Ta3W5Ni4 in P4/mmm, tetragonal / DFT-r2SCAN / E_form: -0.17 eV per atom
monoclinic sodium antimony disulfide in C2/c, monoclinic / r2SCAN+rVV10 / E_form: -0.81 eV per atom
LiAgCrO4 in I-4, tetragonal / DFT-PBE / E_form: -1.56 eV per atom
manganese metagermanate (MnGeO3) in Pnma, orthorhombic / r2SCAN+U / E_form: -1.92 eV per atom
KBa3MgSb3 in Pm / DFT-HSE06 / E_form: -0.97 eV per atom
L10 CoPt / DFT-PBE / E_form: -0.09 eV per atom
Pb(OH)4 in I41, tetragonal / r2SCAN+rVV10 / E_form: -1.00 eV per atom
LaRh2Ge2 in P4/nmm, tetragonal / DFT-r2SCAN / E_form: -0.95 eV per atom